First-principles data

- LaAuGa6 (P4/mmm): PET-OMat-S (machine-learned potential) G_VRH 27.25 GPa, Young's modulus E in the Hill approximation 72.20 GPa, elastic stiffness c11 88.06 GPa, elastic stiffness c12 65.40 GPa, elastic stiffness c13 46.40 GPa, elastic stiffness c33 127.3 GPa
- CsSbTe2 (R-3m): PET-OMAD-S+D3(BJ) (machine-learned potential) G_VRH 15.67 GPa, Young's modulus E in the Hill approximation 40.44 GPa, elastic stiffness c11 51.74 GPa, elastic stiffness c12 16.95 GPa, elastic stiffness c13 24.16 GPa, elastic stiffness c33 56.97 GPa
- CsRbH4P2 (Pm): PBEsol G_VRH 5.14 GPa, Young's modulus E in the Hill approximation 13.27 GPa, ν (Hill average) 0.292, isotropic aggregate VP 2.641 km/s, polycrystalline shear wave velocity 1.431 km/s
- MgHgTe2 (P3m1): PET-OMAD-S (machine-learned potential) G_VRH 10.70 GPa, Young's modulus E in the Hill approximation 29.32 GPa, elastic stiffness c11 53.79 GPa, elastic stiffness c12 34.17 GPa, elastic stiffness c13 25.36 GPa, elastic stiffness c33 60.83 GPa
- Y3AlN (Pm-3m): PET-OMAD-S (machine-learned potential) G_VRH 68.57 GPa, Young's modulus E in the Hill approximation 163.4 GPa, elastic stiffness c11 178.7 GPa, elastic stiffness c12 43.19 GPa, elastic stiffness c44 69.12 GPa, highest Γ-point phonon frequency of the simulation cell 418.9 cm^-1
- Zn2PtO4 (Cmmm): MACE-MPA-0 (machine-learned potential) G_VRH 36.06 GPa, Young's modulus E in the Hill approximation 97.88 GPa, ν (Hill average) 0.357, isotropic aggregate VP 4.574 km/s, polycrystalline shear wave velocity 2.157 km/s, elastic Debye temperature θD 316.3 K
- Ba2Ga4Se3STe4 (Pm): PET-MAD-S 1.6 (machine-learned potential) G_VRH 15.60 GPa, Young's modulus E in the Hill approximation 39.21 GPa, highest Γ-point phonon frequency of the simulation cell 333.6 cm^-1, enthalpy of mixing ΔH_mix from the Cccm end members BaGa2Se2Te2 and BaGa2S2Te2 0.274 meV per atom, ν (Hill average) 0.257, isotropic aggregate VP 3.126 km/s
- Ga2AlN2As (Imm2): SevenNet-0 (machine-learned potential) G_VRH 33.48 GPa, Young's modulus E in the Hill approximation 88.63 GPa, ν (Hill average) 0.324, calculated Vickers hardness (empirical relation) 5.056 GPa, isotropic aggregate VP 5.049 km/s, polycrystalline shear wave velocity 2.579 km/s
- MgTe (Fm-3m): r²SCAN G_VRH 34.21 GPa, Young's modulus E in the Hill approximation 83.75 GPa, elastic stiffness c11 95.63 GPa, elastic stiffness c12 28.01 GPa, elastic stiffness c44 34.48 GPa, highest Γ-point phonon frequency of the simulation cell 168.2 cm^-1
- Zr8CuRuRh2 (I4/mmm): PET-OMAD-S (machine-learned potential) G_VRH 50.44 GPa, Young's modulus E in the Hill approximation 133.6 GPa, highest Γ-point phonon frequency of the simulation cell 225.6 cm^-1, enthalpy of mixing ΔH_mix from the P4/mmm end members Zr4RuRh and Zr4CuRh -0.275 meV per atom, ν (Hill average) 0.324, isotropic aggregate VP 4.868 km/s
- In2AlP2As (I-4m2): GFN1-xTB (tight binding) G_VRH 22.44 GPa, Young's modulus E in the Hill approximation 60.44 GPa, elastic stiffness c11 103.7 GPa, elastic stiffness c12 41.44 GPa, elastic stiffness c13 55.29 GPa, elastic stiffness c33 80.80 GPa
- Sr2ScSbO6 (C2/m): PBEsol G_VRH 74.60 GPa, Young's modulus E in the Hill approximation 192.9 GPa, ν (Hill average) 0.293, isotropic aggregate VP 6.749 km/s, polycrystalline shear wave velocity 3.651 km/s
- Ti2RhPtGe2 (P-6m2): PET-OMat-S (machine-learned potential) G_VRH 47.14 GPa, Young's modulus E in the Hill approximation 128.9 GPa, elastic stiffness c11 288.8 GPa, elastic stiffness c12 151.9 GPa, elastic stiffness c13 109.2 GPa, elastic stiffness c33 190.6 GPa
- Mn4Pt3Ni (P4/mmm): MACE-MPA-0 (machine-learned potential) G_VRH 62.23 GPa, Young's modulus E in the Hill approximation 167.5 GPa, elastic stiffness c11 236.9 GPa, elastic stiffness c12 124.3 GPa, elastic stiffness c13 174.0 GPa, elastic stiffness c33 218.4 GPa
- Cd6ZnSe7 (R3m): PET-OMat-S (machine-learned potential) G_VRH 16.21 GPa, Young's modulus E in the Hill approximation 43.46 GPa, elastic stiffness c11 70.20 GPa, elastic stiffness c12 33.54 GPa, elastic stiffness c13 30.44 GPa, elastic stiffness c33 79.05 GPa
- Ga6N2P2SbAs (P1): MACE-MPA-0 (machine-learned potential) G_VRH 33.70 GPa, Young's modulus E in the Hill approximation 86.25 GPa, ν (Hill average) 0.280, calculated Vickers hardness (empirical relation) 5.089 GPa, isotropic aggregate VP 4.634 km/s, polycrystalline shear wave velocity 2.563 km/s
- NaKPdH2 (I4mm): PET-OMAD-S (machine-learned potential) G_VRH 15.35 GPa, Young's modulus E in the Hill approximation 36.19 GPa, elastic stiffness c11 33.63 GPa, elastic stiffness c12 15.30 GPa, elastic stiffness c13 9.10 GPa, elastic stiffness c33 35.07 GPa
- SrCa3Li2 (P4mm): PET-MAD-S 1.6 (machine-learned potential) G_VRH 10.21 GPa, Young's modulus E in the Hill approximation 25.02 GPa, elastic stiffness c11 27.65 GPa, elastic stiffness c12 4.70 GPa, elastic stiffness c13 11.98 GPa, elastic stiffness c33 24.45 GPa
- TiMo (Cmmm): PET-OMAD-S (machine-learned potential) G_VRH 41.54 GPa, Young's modulus E in the Hill approximation 115.2 GPa, ν (Hill average) 0.387, isotropic aggregate VP 5.380 km/s, polycrystalline shear wave velocity 2.312 km/s, elastic Debye temperature θD 312.9 K
- CsPd2H (Fd-3m): PBEsol G_VRH 20.32 GPa, Young's modulus E in the Hill approximation 55.42 GPa, elastic stiffness c11 88.38 GPa, elastic stiffness c12 57.48 GPa, elastic stiffness c44 24.42 GPa
- CsRbHfBr6 (I-4): PET-MAD-S 1.6 (machine-learned potential) G_VRH 6.30 GPa, Young's modulus E in the Hill approximation 16.11 GPa, highest Γ-point phonon frequency of the simulation cell 202.8 cm^-1, enthalpy of mixing ΔH_mix from the I4/m end members Rb2HfBr6 and Cs2HfBr6 1.727 meV per atom, ν (Hill average) 0.279, isotropic aggregate VP 2.115 km/s
- LaTi2PdIr (I4mm): MACE-MPA-0 (machine-learned potential) G_VRH 16.22 GPa, Young's modulus E in the Hill approximation 46.25 GPa, elastic stiffness c11 131.5 GPa, elastic stiffness c12 86.92 GPa, elastic stiffness c13 94.08 GPa, elastic stiffness c33 119.5 GPa
- TaNbInC (P-6m2): PET-MAD-S 1.6 (machine-learned potential) G_VRH 70.32 GPa, Young's modulus E in the Hill approximation 178.4 GPa, elastic stiffness c11 205.8 GPa, elastic stiffness c12 75.88 GPa, elastic stiffness c13 90.33 GPa, elastic stiffness c33 236.3 GPa
- RuAgGaAl (F-43m): MACE-MPA-0 (machine-learned potential) G_VRH 41.42 GPa, Young's modulus E in the Hill approximation 113.0 GPa, elastic stiffness c11 171.1 GPa, elastic stiffness c12 122.8 GPa, elastic stiffness c44 59.44 GPa, ν (Hill average) 0.364
- AgIn2AsS2 (I-4m2): LDA G_VRH 19.10 GPa, Young's modulus E in the Hill approximation 52.39 GPa, elastic stiffness c11 104.2 GPa, elastic stiffness c12 41.59 GPa, elastic stiffness c13 59.41 GPa, elastic stiffness c33 81.70 GPa
- WCoCuAl (P4mm): PET-OMat-S (machine-learned potential) G_VRH 76.35 GPa, Young's modulus E in the Hill approximation 201.4 GPa, ν (Hill average) 0.319, isotropic aggregate VP 5.189 km/s, polycrystalline shear wave velocity 2.676 km/s, elastic Debye temperature θD 379.6 K
- IrSF (P3m1): SevenNet-l3i5+D3(BJ) (machine-learned potential) G_VRH 14.09 GPa, Young's modulus E in the Hill approximation 38.84 GPa, elastic stiffness c11 131.2 GPa, elastic stiffness c12 90.40 GPa, elastic stiffness c13 24.91 GPa, elastic stiffness c33 44.55 GPa
- ZnGa2GeO6 (P-3m1): rVV10 G_VRH 41.80 GPa, Young's modulus E in the Hill approximation 107.4 GPa, elastic stiffness c11 230.4 GPa, elastic stiffness c12 104.1 GPa, elastic stiffness c13 41.00 GPa, elastic stiffness c33 71.56 GPa
- Fe2Sn3Si (I4mm): PET-OMat-S (machine-learned potential) G_VRH 35.44 GPa, Young's modulus E in the Hill approximation 92.20 GPa, highest Γ-point phonon frequency of the simulation cell 284.6 cm^-1, enthalpy of mixing ΔH_mix from the P4/mmm end members FeSi2 and FeSn2 95.91 meV per atom, ν (Hill average) 0.301
- KZrO3 (C2/m): PBEsol G_VRH 43.12 GPa, Young's modulus E in the Hill approximation 113.8 GPa, ν (Hill average) 0.319, isotropic aggregate VP 6.262 km/s, polycrystalline shear wave velocity 3.226 km/s
- BaPtGa (P-6m2): PET-MAD-S 1.6 (machine-learned potential) G_VRH 21.23 GPa, Young's modulus E in the Hill approximation 57.11 GPa, elastic stiffness c11 110.1 GPa, elastic stiffness c12 71.38 GPa, elastic stiffness c13 33.18 GPa, elastic stiffness c33 79.75 GPa
- In2Ga2TeSeS2 (Cm): rVV10 G_VRH 13.75 GPa, Young's modulus E in the Hill approximation 35.32 GPa, highest Γ-point phonon frequency of the simulation cell 297.1 cm^-1, enthalpy of mixing ΔH_mix from the Cm end members Ga4TeSeS2 and In4TeSeS2 8.498 meV per atom, ν (Hill average) 0.284